When an ordered monolayer of the alkyne C6H10 (R-C≡CH → RCC* + ½ H2, R = butyl) on bare Al(111) substrate (1-molecule cell, 4.84 molecules/nm²) is calculated with r2SCAN+rVV10 on rev-vdW-DF2 geometries (remark: not checked against measurements), the work function of the uncoated surface is 4.21 eV. When an ordered monolayer of the amine C6H7N (R-NH2 → RNH2*, R = phenyl) on bare Pd(111) substrate (2-molecule cell, 3.81 molecules/nm²) is calculated with optB88-vdW on rev-vdW-DF2 geometries (remark: not checked against measurements; r2SCAN+rVV10's magnetism here may be an artefact; noisy by about 0.05 eV), the work function of the uncoated surface is 5.57 eV. We ran BEEF-vdW on rev-vdW-DF2 geometries on an ordered monolayer of the sulfonic acid C12H26O3S (R-SO3H → RSO3* + ½ H2, R = dodecyl) on bare Ir(111) substrate (2-molecule cell, 4.49 molecules/nm²) (remark: not checked against measurements) and found that its work function of the uncoated surface is 5.72 eV. We ran optB88-vdW on rev-vdW-DF2 geometries on an ordered monolayer of the thiol C18H38S (R-SH → RS* + ½ H2, R = octadecyl) on bare (110)-oriented NiAl surface (1-molecule cell, 4.33 molecules/nm²) (remark: not checked against measurements; noisy by about 0.05 eV) and found that its work function of the uncoated surface is 4.92 eV.